RhSeSO8 (space group Cm, No. 8); r2SCAN+D3(BJ); calculated bandgap energy: 0.0 eV
Ni-Cu compound Ni5Cu3 (space group Cmmm, No. 65); PBEsol; calculated bandgap energy: 0.0 eV
In2Ga3As2Bi3 (space group Imm2, No. 44), biaxially strained by +1.5% in the (001) plane; r2SCAN; calculated bandgap energy: 0.0 eV
Y2TiCoSi2 (space group P-4m2); WC; calculated bandgap energy: 0.0 eV
tetramanganese nitride (Mn4N) (space group Pm-3m, No. 221), uniaxial [111] strain of -0.8%; HSE06; calculated bandgap energy: 0.0 eV
Mn3Pb (space group P63/mmc), at 2 GPa; r2SCAN; calculated bandgap energy: 0.0 eV
C2N4O4S3 (space group C2/c, No. 15), P = 1.5 GPa; rVV10; calculated bandgap energy: 1.4 eV
ordered AlI0.5Br0.5 (space group C2/m, No. 12), using the Ga2IBr cell parameters; r2SCAN+D3(BJ); calculated bandgap energy: 0.5 eV
V-Ni-Rh compound V2NiRh (space group Cmcm, No. 63), uniaxial [100] strain of +3%; HSE06; calculated bandgap energy: 0.0 eV
C6H5ClN2 (space group P-1, No. 2); LAK; calculated bandgap energy: 2.7 eV
Mg3S2Te (space group P-3m1, No. 164), uniaxial [11-20] strain of -1%; WC (remark: doubtful: the gap is so narrow that the bands may be crossed or inverted); calculated bandgap energy: 0.0 eV
Pb4Na2Rb2SbAs3 (space group Cm, No. 8), biaxially strained by -1% in the (001) plane; HSE06; calculated bandgap energy: 0.6 eV